Formula, Theory, Remark, hop frequency per pathway in the easiest direction at 25 °C [s⁻¹], hop frequency per pathway in the easiest direction at 100 °C [s⁻¹], hop frequency per pathway in the easiest direction at 250 °C [s⁻¹], hop frequency per pathway in the easiest direction at 400 °C [s⁻¹]
a single Na adatom on bare RuAl(110), transition-state theory on RPBE with rev-vdW-DF2's prefactor, "the same calculation in r2SCAN+rVV10 missed its lab check on barriers; the prefactor is assumed, and may be tenfold off; only a scale, as the barrier is under 3 kT", 9.9e+10, 1.8e+11, 3.5e+11, 5e+11
individual Au adatom on Pt(111) at +3% (tensile) in-plane biaxial strain, transition-state theory on r2SCAN+rVV10 with PBEsol's prefactor, not checked against measurements; the slab's magnetism may be an artefact, 4.6e+07, 3.8e+08, 4.2e+09, 1.6e+10
a single Ag adatom on two layers of pseudomorphic Ag on Mo(110), transition-state theory on r2SCAN+rVV10, not checked against measurements; probably depends on the cell's size; the added element's arrangement is assumed, 1.6e+08, 1.1e+09, 9.4e+09, 3.1e+10
Ge_1 on Cu(100), transition-state theory on PBEsol with r2SCAN+rVV10's prefactor, the same calculation in r2SCAN+rVV10 missed its lab check on barriers, 2.0, 600, 390000, 1.4e+07